{"formula": "Cu1 Mg4 O5", "sg": "P-1, triclinic", "xc": "r2SCAN+U", "compression modulus [GPa]": 166}
{"formula": "hafnium disulfide (HfS₂)", "sg": "Fd-3m, cubic", "xc": "r2SCAN+D4", "V/N [A^3/atom]": 22.9}
{"formula": "(001) Br1 F2 In1 surface", "sg": "P4₂/mnm, tetragonal", "xc": "G0W0@r2SCAN, with the vacuum from r2SCAN", "G0W0 ionization potential [eV]": 9.76, "EA (G0W0) [eV]": 5.32}
{"formula": "Ti4Nb2S9", "sg": "P-3m1", "xc": "r2SCAN+rVV10", "remark": "the magnetic order is undecided", "magnetization M [μB per atom]": 0.07}
{"formula": "(11-21) Ir1 Li3 surface", "sg": "P-6m2, hexagonal", "xc": "r2SCAN+rVV10", "surface energy γ [J/m2]": 0.88}
{"formula": "(021) Ga2 Pd1 Pr1 surface", "sg": "Cmcm, orthorhombic", "xc": "DFT (r2SCAN)", "work function [eV]": 3.21}
{"formula": "Th5Si4", "sg": "P6/mmm", "xc": "DFT (r2SCAN)", "enthalpy of formation [eV/atom]": -0.70}
{"formula": "SrIr2As2", "sg": "P3221", "xc": "r2SCANh", "V/N [A^3/atom]": 20.5}
{"formula": "rubidium auride (RbAu)", "sg": "F-43m, cubic", "xc": "r2SCAN+rVV10", "density ρ [g/cm^3]": 4.14, "E_hull (compound itself excluded from the hull) [meV atom⁻¹]": 313, "cohesive energy [eV/atom]": 2.27, "observed": "RbAu (CsCl type, Pm-3m): density 6.78 g/cm³"}
{"formula": "Ti5S2", "sg": "I4/mmm", "xc": "r2SCAN+rVV10", "shear modulus [GPa]": 65, "Young's modulus (Y) [GPa]": 161}
{"formula": "CsRbNi18In16Sb4", "sg": "R3m", "xc": "r2SCAN+rVV10", "remark": "the magnetic order is undecided", "magnetization M [μB per atom]": 0.02}
{"formula": "N6 Na1 Nb6 S6 Zr3", "sg": "P-31m, trigonal", "xc": "DFT (PBEsol)", "enthalpy of formation [eV/atom]": -1.48}
{"formula": "Cu2(SeO2)(SeO4)2", "sg": "P1", "xc": "r2SCAN+U+rVV10", "compression modulus [GPa]": 34}
{"formula": "Cd2 S4 Si1", "sg": "Fddd, orthorhombic", "xc": "DFT (r2SCAN)", "V/N [A^3/atom]": 22.6}
{"formula": "Co1 Li1 O8 V4", "sg": "R3m, rhombohedral", "case": "neutral missing oxygen atom, O-rich limit", "xc": "DFT (r2SCAN)", "E_f [eV]": 5.19}
{"formula": "CaBe2N2", "sg": "P21/c", "xc": "HSEsol", "calculated smallest direct gap [eV]": 3.13, "density ρ [g/cm^3]": 2.68, "E_hull (compound itself excluded from the hull) [meV atom⁻¹]": 36}